Calculated properties

With HSE06, we obtain for the manganese tantalum oxide MnTaO4 (P2/c) a computed energy band gap of 2.26 eV.
Calculations on the scandium palladium antimonide ScPd8Sb2 (Immm) with r2SCAN yield a free-carrier plasma energy without interband screening of 3.90 eV, a smallest principal Drude plasma energy ħω_p of 3.00 eV, a Q_LSP (−ε′/ε″) at 633 nm of 0.14, an opaque-surface solar absorptance α_sol of 41 %, a visible light transmittance of a 10 nm film of 24 % and a spectral width of the hyperbolic regime of 0.00 eV.
Calculations on Ru3Ir5 (Pmm2) with r2SCAN yield a mean Bader charge on ruthenium atoms of 0.17 e and a mean Bader charge on iridium atoms of -0.10 e.
With r2SCAN, we obtain for the scandium cobalt phosphide ScCo2P2 (I4/mmm) an average QTAIM atomic volume of Sc of 10.4 Å^3, an average QTAIM atomic volume of Co of 11.1 Å^3 and an average QTAIM atomic volume of P of 15.4 Å^3.